rev-vdW-DF2 predicts that a layer of atomic H on the Rh(100) surface (15.5 H atoms/nm²) (remark: this method missed its lab check on pure metals) has an average adsorption energy per hydrogen atom relative to ½ H₂(g), exothermic adsorption negative of -0.48 eV.